- monoclinic HfO2, O_i–Sn_Hf complex, charge -1, spin 1/2, about C1 symmetry, nucleus: Hf with 8 O at 2.06 to 2.32 Å, 2.1 Å from the atom with the most spin: HSE06 (remark: this charge is never the stable one) net spin on the atom (in its Voronoi cell) -0.016 electrons, net s spin on the atom (in its PAW sphere) -0.001 electrons, net p spin on the atom (in its PAW sphere) -0.001 electrons, net d spin on the atom (in its PAW sphere) -0.016 electrons
- ordered Hf0.5Zr0.5O2 [Pc], Y_Zr–Y_Zr complex, polar orthorhombic phase, Hf and Zr in alternate (001) planes, charge -1, spin 1/2, about C1 symmetry, nucleus: Y with 8 O at 2.15 to 3.05 Å, part of the defect, 2.4 Å from the atom with the most spin: PBEsol on HSE06 geometries (remark: this charge is never the stable one) net spin on the atom (in its Voronoi cell) -0.001 electrons
- diamond cubic Si [Fd-3m], N_i–Bi_Si complex, charge +1, spin 1/2, about Cs symmetry, nucleus: Si with 4 Si at 2.34 to 2.36 Å, 3.73 Å from the atom with the most spin, mean of 2 alike: r2SCAN on HSE06 geometries (remark: sensitive to the k-mesh) net spin on the atom (in its Voronoi cell) 0.027 electrons
- 3C-SiC, point defect Cu_Si, 3C polytype, charge -1, spin 1, about C3v symmetry, nucleus: Si with 4 C at 1.84 to 1.90 Å, 3.13 Å from the atom with the most spin, mean of 3 alike: PBEsol on HSE06 geometries net spin on the atom (in its Voronoi cell) 0.005 electrons
- monoclinic ZrO2 [P21/c], La_Zr–F_O complex, charge +1, spin 1/2, on the O site with 3 Zr at a mean 2.09 Å, about C1 symmetry, nucleus: La with 6 O at 2.29 to 2.44 Å and 1 F at 2.32 Å, part of the defect, 2.36 Å from the atom with the most spin: DD-PBE0 on HSE06 geometries (remark: a lower, rearranged state exists) net spin on the atom (in its Voronoi cell) 0.024 electrons
- C [Fd-3m], Al on C's site next to Be on C's site, charge 0, spin 1/2, about Cs symmetry, nucleus: Al with 6 C at 1.87 to 2.22 Å and 1 Be at 1.94 Å, part of the defect, 1.97 Å from the atom with the most spin: r2SCAN on HSE06 geometries net spin on the atom (in its Voronoi cell) 0.043 electrons
- alpha-Al2O3 [R-3c], Zr_Al–Mg_Al complex, charge -1, spin 1/2, about C1 symmetry, nucleus: Zr with 6 O at 1.97 to 2.21 Å, part of the defect and with the most spin: r2SCAN on HSE06 geometries net spin on the atom (in its Voronoi cell) 0.697 electrons
- hexagonal La2O3 [P-3m1], V_O–Ge_La complex, charge 0, spin 1/2, on the O site with 4 La at a mean 2.39 Å, about Cs symmetry, nucleus: La with 7 O at 2.40 to 2.74 Å, 5.59 Å from the atom with the most spin: r2SCAN on HSE06 geometries (remark: this charge is never the stable one) net spin on the atom (in its Voronoi cell) 0.003 electrons